When SiH3 on CoSi(100) with mixed Co/Si termination and an iPr-dad precoverage of 0.6 per nm² (1.56 nm² cell, iPr-dad: 1,4-diisopropyl-1,4-diazabutadiene) is calculated with rev-vdW-DF2, the shortest bond from adsorbate Si to surface Co is 2.27 Å, the shortest bond from adsorbate Si to surface Si is 2.75 Å, the shortest bond from adsorbate H to surface Co is 1.57 Å and the longest Si-H bond length within the adsorbate is 1.78 Å.